Formula & Space group & System & Functional & Remark & Result \\
\hline
Fe4Ni2CdGa & P-4m2 & - & GGA-PBEsol & - & electronic DOS in a window of about ±0.2 eV centered on the Fermi energy 0.702 states/eV per atom; degree of spin polarisation around EF -32.80 %; highest spin moment of any atom 2.670 Bohr magnetons \\
Ni2Ir4GaAl & P4/mmm & - & GGA-PBEsol & - & electronic DOS in a window of about ±0.2 eV centered on the Fermi energy 1.083 states/eV per atom; degree of spin polarisation around EF -20.79 %; highest spin moment of any atom 0.732 Bohr magnetons; orbital moment m_orb of the most strongly magnetic element 0.004 Bohr magnetons; isotropic shear modulus μ (Hill approximation) 83.34 GPa; Hill Young's modulus EH 225.9 GPa \\
CdLaAu2Zn2 & P-3m1 & +1.5% uniaxial strain along [11-20] & BLYP & - & electronic DOS in a window of about ±0.2 eV centered on the Fermi energy 0.543 states/eV per atom \\
Hf5Al & P-62m & - & r²SCAN & - & electronic DOS in a window of about ±0.2 eV centered on the Fermi energy 0.615 states/eV per atom \\
Sn2CdHgSe4 & P2/m & on the lattice of Sn2CdHgS4 & N12 & - & electronic DOS in a window of about ±0.2 eV centered on the Fermi energy 0.195 states/eV per atom \\
Ti4O5 & I4/m & +2% uniaxial strain along [001] & GGA-PBEsol & - & electronic DOS in a window of about ±0.2 eV centered on the Fermi energy 0.406 states/eV per atom; strain energy 5.446 meV per atom; uniaxial stress σ (positive in tension) 8.699 GPa \\
ZnSbAs & P3m1 & -4.5% biaxial strain in the (0001) plane & GGA-PBEsol & - & electronic DOS in a window of about ±0.2 eV centered on the Fermi energy 0.381 states/eV per atom; average vF 9.739 10⁵ m/s; strain energy 27.75 meV per atom; half-trace of the in-plane stress tensor (compression negative) -4.700 GPa \\
WAs & I4_1md & on the lattice of TaAs & GGA-PBEsol & - & electronic DOS in a window of about ±0.2 eV centered on the Fermi energy 0.691 states/eV per atom; average vF 3.802 10⁵ m/s \\
Cr2NbWN4 & P3m1 & - & r²SCAN & - & electronic DOS in a window of about ±0.2 eV centered on the Fermi energy 0.372 states/eV per atom \\
HfZr2STe5 & Cm & -0.5% biaxial strain in the (001) plane & r2SCAN+rVV10 & - & electronic DOS in a window of about ±0.2 eV centered on the Fermi energy 0.179 states/eV per atom \\
Nb3V & Cmcm & - & SCAN & - & electronic DOS in a window of about ±0.2 eV centered on the Fermi energy 1.428 states/eV per atom \\
TaGe2 & I4/mmm & - & r2SCAN+rVV10 & - & electronic DOS in a window of about ±0.2 eV centered on the Fermi energy 0.254 states/eV per atom; average vF 8.500 10⁵ m/s; E − E(P6222) 50.71 meV per atom \\
Ti3Se4Te2 & C2/m & - & OFR2 & - & electronic DOS in a window of about ±0.2 eV centered on the Fermi energy 0.341 states/eV per atom \\
ZrTiVN3 & P3m1 & +2.4% biaxial strain in the (0001) plane & r²SCAN & - & electronic DOS in a window of about ±0.2 eV centered on the Fermi energy 0.532 states/eV per atom; strain energy 15.41 meV per atom; half-trace of the in-plane stress tensor (compression negative) 9.709 GPa \\
SmFeSn & P4/nmm & - & GGA-PBEsol & - & electronic DOS in a window of about ±0.2 eV centered on the Fermi energy 4.134 states/eV per atom; degree of spin polarisation around EF 65.52 %; highest spin moment of any atom 5.652 Bohr magnetons \\
BaSn & R-3m & - & HSE & doubtful & electronic DOS in a window of about ±0.2 eV centered on the Fermi energy 0.510 states/eV per atom; average vF 7.689 10⁵ m/s \\
Zr3IrCoNiAl3 & P-6 & +3.6% biaxial strain in the (0001) plane & GGA-PBEsol & - & electronic DOS in a window of about ±0.2 eV centered on the Fermi energy 0.516 states/eV per atom; half-trace of the in-plane stress tensor (compression negative) 4.160 GPa \\
Co3CuSn4 & P3m1 & - & HISS & - & electronic DOS in a window of about ±0.2 eV centered on the Fermi energy 0.354 states/eV per atom; degree of spin polarisation around EF -10.82 %; highest spin moment of any atom 2.423 Bohr magnetons \\
Au3Mg & I4/mmm & +2% uniaxial strain along [001], other dimensions held & OFR2 & - & electronic DOS in a window of about ±0.2 eV centered on the Fermi energy 0.299 states/eV per atom; average vF 11.37 10⁵ m/s; strain energy 3.341 meV per atom; uniaxial stress σ (positive in tension) 3.139 GPa \\
RuPt2Ni2Al5 & P4mm & - & WC & - & electronic DOS in a window of about ±0.2 eV centered on the Fermi energy 0.373 states/eV per atom \\
Lu2Pt3Pd3 & Pmmm & - & TM & - & electronic DOS in a window of about ±0.2 eV centered on the Fermi energy 0.757 states/eV per atom \\
LiMnI4 & P2/m & - & r²SCAN & - & electronic DOS in a window of about ±0.2 eV centered on the Fermi energy 0.373 states/eV per atom; degree of spin polarisation around EF 84.76 %; highest spin moment of any atom 4.097 Bohr magnetons \\
TiCo2PdSi5 & P3m1 & - & GGA-PBEsol & - & electronic DOS in a window of about ±0.2 eV centered on the Fermi energy 0.448 states/eV per atom \\
ZrTeSe2 & Pm & - & MS-B86bl & - & electronic DOS in a window of about ±0.2 eV centered on the Fermi energy 0.136 states/eV per atom \\
W3Mo2Ru3 & Pm & at 20 GPa & rSCAN & - & electronic DOS in a window of about ±0.2 eV centered on the Fermi energy 0.916 states/eV per atom \\
RuMo4Ni & P3m1 & at 7.5 GPa & vdW-DF-cx & - & electronic DOS in a window of about ±0.2 eV centered on the Fermi energy 0.951 states/eV per atom \\
Nb5Mn4Cu & P4/mmm & - & vdW-DF-cx & - & electronic DOS in a window of about ±0.2 eV centered on the Fermi energy 0.488 states/eV per atom \\
Mo4WAl & C2/m & - & HSEsol+SOC & - & electronic DOS in a window of about ±0.2 eV centered on the Fermi energy 0.399 states/eV per atom \\
Fe2Co3Cu3 & P-4m2 & - & GGA-PBEsol & - & electronic DOS in a window of about ±0.2 eV centered on the Fermi energy 0.698 states/eV per atom; degree of spin polarisation around EF -51.25 %; highest spin moment of any atom 2.644 Bohr magnetons \\
FePdMn2N & P4/mmm & - & LDA (VWN) & - & electronic DOS in a window of about ±0.2 eV centered on the Fermi energy 1.147 states/eV per atom; degree of spin polarisation around EF -4.79 %; highest spin moment of any atom 2.338 Bohr magnetons \\
NbW4 & I4/m & - & WC & - & electronic DOS in a window of about ±0.2 eV centered on the Fermi energy 0.398 states/eV per atom \\
CaCdAl4Ge2 & R-3m & on the lattice of CaCuAl4Ge2 & r²SCAN & - & electronic DOS in a window of about ±0.2 eV centered on the Fermi energy 0.184 states/eV per atom \\